First-principles data

compound, space group, case, method, result
orthorhombic ScNi2B, Pnma, -, r²SCAN, magnetization M 0.00 Bohr magnetons per atom
monoclinic LiPdAg4, C2/m, -, r²SCAN, atomic volume 16.3 Å³ per atom
tetragonal ThMnFeGa2, I-4m2, -, r²SCAN, site magnetic moment (max.) 3.68 μB; magnetization 0.15 T; magnitude of the spin polarization at the Fermi level 55 %; energetic preference for ferromagnetism over the lowest-lying alternative ordering -70 meV per magnetic atom
monoclinic Ba2CuInS4, P21/c, -, r²SCAN, magnetization M 0.00 Bohr magnetons per atom
BaMn3S4, I-42d, -, r²SCAN, atomic volume 24.4 Å³ per atom
orthorhombic YCoMnO5, Pbam, -, r2SCAN+U, site magnetic moment (max.) 2.56 μB; magnetization 0.00 T; energetic preference for ferromagnetism over the lowest-lying alternative ordering -22 meV per magnetic atom
cubic Li2CdGe, F-43m, -, r²SCAN, atomic volume 16.7 Å³ per atom
monoclinic LuNiO2, C2/m, -, r2SCAN+U, atomic volume 14.6 Å³ per atom
monoclinic LiBa4GaSb4, P21, -, r2SCAN+rVV10, formation energy from the elements -1.09 eV per atom
alpha-CsHF2, I4/mcm, -, AFQMC on cohesion (with the RPA's size correction), AFQMC cohesive energy 3.62 eV per atom; correlation share of E_coh 32 %
monoclinic ZnScInSe4, P21/m, -, r2SCAN+rVV10, atomic volume 25.8 Å³ per atom
rhombohedral Nb15Al3Sn2, R-3, (10-14) face, r²SCAN, workfunction 3.88 eV